Simulation summary

Cu substituting for Si at the (211) twin boundary in C11b WSi2 (substituting on the most open Si site, one solute atom per 0.85 nm²) was studied in r²SCAN (remark: not checked against measurements), where its segregation energy relative to a substitutional site in bulk WSi2 (negative = favorable segregation) equals -0.77 eV.
Within r²SCAN, Mn substituting for W at the coincidence interface of tetragonal WSi2(110) with Ti-terminated TiN(111) (substituting for W 3.4 Å from the interface plane, one solute atom per 0.71 nm², matched at 4:9 surface cells, rotated by 0.2°, TiN strained by 1.2% and 0.4%) (remark: not checked against measurements; an idealized interface, with no sites tried inside the TiN) is found to have a segregation energy relative to a substitutional site in bulk WSi2 (negative = favorable segregation) of 0.02 eV.
Sb on the Si site at the coincidence interface between tetragonal WSi2(110) and Ta-terminated TaN(0001) in the WC structure (solute on the most open Si site, one per 0.71 nm², 4:9 cell match, 0.2° rotation, TaN strain 3.1% and 2.3%) was studied in r²SCAN (remark: not checked against measurements; an idealized interface, with no sites tried inside the TaN), where its segregation energy relative to a substitutional site in bulk WSi2 (negative = favorable segregation) equals -0.60 eV.
As substituting for Si at the coincidence interface of tetragonal WSi2(110) with Si-terminated 3C-SiC(111) (one solute atom per 0.71 nm², matched at 4:9 surface cells, rotated by 0.2°, SiC strained by -1.7% and -2.5%) was studied in r²SCAN (remark: not checked against measurements; an idealized interface, with no sites tried inside the SiC), where its segregation energy at the most stable site, relative to a substitutional site in bulk WSi2 (negative = favorable segregation) equals -1.40 eV.